HISS run on BaMg2Au in R3m, (11-20) surface, 7.2 Å film finished: calculated energy gap = 0.00 eV
r²SCAN+D3(BJ)-ATM run on tetragonal Pd7ZrAs2 (100) in I4/mmm, t_film = 6.1 Å finished: calculated energy gap = 0.00 eV
DFT-HSE06 run on ZrNiB4 in Cmmm, (110) surface, 11.2 Å film finished: calculated energy gap = 0.00 eV
DFT-HSE06 run on monoclinic PbS (010) in P21/m, t_film = 8.0 Å finished: calculated energy gap = 1.82 eV [experimental value: bulk PbS (cubic, Fm-3m): band gap 0.41 eV (298 K)]
DFT-HSE06 run on tetragonal Cu2NaN in P4/mmm finished: calculated energy gap = 0.30 eV
DFT-HSE06 run on orthorhombic YbNi in Pnma finished: calculated energy gap = 0.00 eV
DFT-HSE06 run on tetragonal CrCu2Se4 in I-42m, isolated sheet, 1 layer thick finished: calculated energy gap = 0.97 eV
MS0 run on orthorhombic MoW2Nb (010) in Immm, t_film = 9.0 Å finished: calculated energy gap = 0.00 eV
DFT-HSE06 run on tetragonal Ru4WV5 (110) in P4/mmm, t_film = 8.5 Å finished: calculated energy gap = 0.00 eV
DFT-HSE06 run on orthorhombic PdTa3 (100) in Cmmm, t_film = 6.9 Å finished: calculated energy gap = 0.00 eV
r²SCAN+rVV10 run on orthorhombic GeCSi6 in Cmm2 finished: calculated energy gap = 0.00 eV
DFT-r2SCAN run on tetragonal Zn8Ta (100) in I4/mmm, t_film = 4.1 Å finished: calculated energy gap = 0.00 eV
DFT-HSE06 run on rhombohedral GaIn4MgO8 in R3m finished: calculated energy gap = 0.00 eV
DFT-HSE06 run on hexagonal CoTi3Zr3Se2 in P-62m finished: calculated energy gap = 0.00 eV
DFT-PBEsol run on cubic Ga4PBi3 in P-43m finished: calculated energy gap = 0.00 eV
DFT-HSE06 run on monoclinic In2Rh8TiHf5 in P2/m finished: calculated energy gap = 0.00 eV